When HfSiO4(100) on a TiO2(110) [P4_2/mnm] substrate is calculated with r2SCAN+rVV10, the work of separation is 0.747 J/m², the shortest distance across is 2.09 Å and the interface dipole is -0.490 eV.
We ran r2SCAN+rVV10 on Fm-3m CaSe(100) on F-43m LiZnP(110), fit 2 and found that its work of separation is 0.734 J/m², its shortest distance across is 2.55 Å and its interface dipole is -0.494 eV.
As measured, Au on MoS2 has a Schottky barrier for electrons of 0.2 eV (monolayer). When hexagonal MoS2(0001) contacted by Au(111) is calculated with r2SCAN+rVV10 with HSE06 band edges (remark: this method failed a lab check: a barrier's change between two metals on one substrate), the electron barrier is 0.610 eV and the hole barrier is 0.836 eV.
When the AlP1−xSbx (x = 0.75)–Hg0.4375Zn0.125Mg0.4375S0.75Te0.25 heterointerface, strained to InP (110) is calculated with HSE06 with spin–orbit coupling, the hole barrier from the first layer into the second is 1.04 eV, the calculated first layer's gap is 1.12 eV and the calculated second layer's gap is 1.42 eV.
We ran r2SCAN with HSE06 band edges on a film of Sc3Ir on a-HfO2 (remark: a learned potential made the glass; doubtful) and found that its hole barrier is 4.49 eV.
We ran r2SCAN+rVV10 with HSE06 band edges on Ca2Si(001) contacted by Hf3Si2(110) (remark: this method failed a lab check: a barrier's change between two metals on one substrate) and found that its electron barrier is 0.498 eV and its hole barrier is 0.179 eV.
We ran r2SCAN+rVV10 on LaSe(100) on an Ag3Sn(001) substrate and found that its work of separation is 1.33 J/m², its shortest distance across is 3.20 Å and its contact potential is -2.17 eV.
When Fm-3m BaO(100) on Fm-3m SrO(100) is calculated with r2SCAN+rVV10 with HSE06 band edges, the valence offset (film less substrate) is 0.365 eV and the conduction offset (film less substrate) is -1.18 eV.
When I4/mmm In(101) on I4/mcm KInTe2(100) is calculated with r2SCAN+rVV10, the shortest distance across is 3.20 Å and the interface dipole is -0.164 eV.
We ran r2SCAN+rVV10 with HSE06 band edges on CoF2(100) on hexagonal Si3N4(10-10) and found that its valence offset (film less substrate) is 0.330 eV and its conduction offset (film less substrate) is -0.494 eV.
We ran r2SCAN+rVV10 with HSE06 band edges on ZnSiAs2(110) on BaHI(001) and found that its valence offset (film less substrate) is 0.745 eV and its conduction offset (film less substrate) is -1.05 eV.
We ran r2SCAN+rVV10 with HSE06 band edges on GaAs(110) on ScAlO3(100) and found that its valence offset (film less substrate) is 3.44 eV and its conduction offset (film less substrate) is -1.79 eV.